DFT results

formula; space group; functional; remark; lowest ω_opt(Γ) (< 0 if imaginary) [1/cm]
C21H12OTe2; P2/c, #13; rVV10; doubtful: the cells may differ in a second way, such as a distortion that only some of them made, so their differences needn't come from the stated change; 20.59
AlCa3O4F; I4/mcm, #140; SevenNet-l3i5 (machine-learned potential); -; -43.92
CuAg2AsTe4; I-4, #82; PET-MAD-S 1.6 (machine-learned potential); -; 27.67
Ca2LaAuSe4; Cmmm; PET-OMAD-S (machine-learned potential); -; -45.50
Rh3Mn2Mg; P4/mmm, #123; PET-OMat-S (machine-learned potential); -; 103.3
Zr3IrCo2; P-3m1; SevenNet-l3i5 (machine-learned potential); not the ground state; -55.75
Pb5GeSn4; R3m, #160; PET-MAD-S 1.6 (machine-learned potential); -; 18.04
Y2PtZnO6; R-3; MACE-MPA-0 (machine-learned potential); -; 129.2
C4H12Cl2CoN20; P4nc, #104; r2SCAN; -; 48.42
NpSbS; P4/nmm; HSE06; doubtful; -140.2
NiCo3Mn4; Amm2, #38; r2SCAN; doubtful: a missing or small moment may come from starting with too little spin, or none; 72.48
LaMg2Sr; Fm-3m, #225; r2SCAN; -; 107.1
Zr6NO; R-3, #148; r2SCAN; -; 112.1
HgPb2Se2Cl2; C2/m, #12; SevenNet-l3i5 (machine-learned potential); -; 20.87
AlGaZn2; Pmma, #51; PBEsol; -; 49.49
In5PBi2Sb2; I-4m2, #119; MACE-MPA-0 (machine-learned potential); -; 24.03